Calculated properties

According to PBEsol+U, rhombohedral YCr2AlO6 (space group R3, #146) has a largest spin moment on one atom of 2.900 μB.